Na2HgI4 in I-4, +2% biaxial strain in the (001) plane by r²SCAN -> calculated band gap 2.6 eV
ZnSnO2 in P4mm by PBEsol+D3(BJ) (remark: doubtful: the cell is unstable against strain in DFT) -> elastic constant C11 96.87 GPa, elastic constant C12 92.47 GPa, elastic constant C13 15.12 GPa, elastic constant C33 28.76 GPa, elastic constant C44 -7.58 GPa
NbHfN2 in P-6m2 by PBE -> lattice constant a 3.054 Å, lattice constant c 5.563 Å, density 11.06 g/cm³, mean distance to the nearest neighbour 2.233 Å
Cu2InGaO4 in P-3m1 by PBE -> electron effective mass 0.44 m_e
Co6RhRu in Pmm2, +1.8% [010]/[001] shear strain by PBEsol -> mean distance to the nearest neighbour 2.432 Å, shortest distance from Ru to its first shell of neighbours 2.520 Å, longest distance from Ru to its first shell of neighbours 2.560 Å
WZrSSe3 in P3m1 by GFN1-xTB (tight binding) (remark: doubtful: it relaxed to a cell whose proportions differ from the given one's by over 8%) -> calculated smallest direct gap 0.363 eV
PbS in Fm-3m, on the lattice of PbSe by rev-vdW-DF2 -> bulk modulus 35 GPa [experiment: unstrained PbS (galena, Fm-3m): bulk modulus = 59.3 GPa]
ScTaO4 in P-4m2 by PBE -> hole mass (harmonic mean over directions) 1.304 m_e
HfTi3Si2Ge2 in Pm, -0.75% biaxial strain in the (001) plane by PBE -> density of states within about 0.2 eV of the Fermi level 0.318 states/eV per atom
Y2Ge2Te5 in P3m1, P3m1 chemical order, 43% hetero-pairs by HSE06@PBE -> calculated band gap 0.5 eV
Ti2C in Fd-3m by LDA -> formation energy -0.7 eV/atom
ordered InGa0.5Al0.5O3 in R3 by PBEsol -> electron effective mass 0.22 m_e